Crystal & Space group & Case & Theory & Remark & Defect formation energy [eV] \\
\hline
rhombohedral antimony arsenide (SbAs) & R3m, rhombohedral & point defect v$_\text{As}$ (q = 0), 32-atom simulation cell, As-rich chemical potentials & MACE-MPA-0 (machine-learned potential) & - & 1.16 \\
trigonal Zn$_{4}$Mg$_{2}$S$_{3}$Te$_{3}$ & P3m1, trigonal & point defect v$_\text{Te}$ (q = 0) (site 3 of 3), 36-atom supercell, elemental reference states & LDA & doubtful: it includes the strain energy of another functional's geometry & 3.51 \\
orthorhombic FeCsS$_{2}$ & Imm2, orthorhombic & point defect v$_\text{Fe}$ (q = 0), 32-atom supercell, elemental reference states & r²SCAN & - & 4.36 \\
In5AlP2As4 & Pm & neutral As-on-P antisite (next to 2 Al and 2 In), 24-atom cell, from the pure elements & PBE & doubtful & -0.02 \\
tetragonal SnSiGe$_{2}$ & I-42d, tetragonal & point defect Si$_\text{Ge}$ (q = 0), referenced to the elemental phases, 32 atoms per supercell, biaxial ε$_{∥}$ = -3% in (001) & PBE & doubtful: it includes the strain energy of another functional's geometry & 0.00 \\
Sn2GeSeTe2 & P3m1 & neutral Se interstitial, 24-atom cell, from the pure elements & LDA & - & 1.76 \\
quaternary Heusler CoFeVSi & - & point defect Co$_\text{V}$ (q = 0), 32-atom supercell, elemental reference states & PBE & - & 0.86 \\
monoclinic ZnCdMg$_{2}$O$_{4}$ & Cm, monoclinic & point defect v$_\text{Mg}$ (q = 0) (site 2 of 2), 32-atom supercell, elemental reference states & r²SCAN & - & 8.50 \\
C15 Ni$_{2}$Zr & - & point defect Ni$_\text{Zr}$ (q = 0), 24-atom simulation cell, Ni-rich chemical potentials & SevenNet-l3i5 (machine-learned potential) & - & -1.57 \\
hexagonal zinc tin nitride (ZnSnN$_{2}$) & P-6m2, hexagonal & point defect H$_\text{i}$ (q = 0), 32-atom supercell, elemental reference states & PBE & doubtful: it includes the strain energy of another functional's geometry & -0.27 \\
TiVO4 & Cmmm & neutral Ti-on-V antisite, under +1% of biaxial strain in the (001) plane ({001} on the underlying tetragonal axes), 24-atom cell, from the pure elements & PBE & - & -2.11 \\
tetragonal Nb$_{2}$ScLaO$_{8}$ & I-4, tetragonal & point defect Cu$_\text{i}$ (q = 0), 24-atom supercell, elemental reference states & SevenNet-0+D3(BJ) (machine-learned potential) & - & 3.51 \\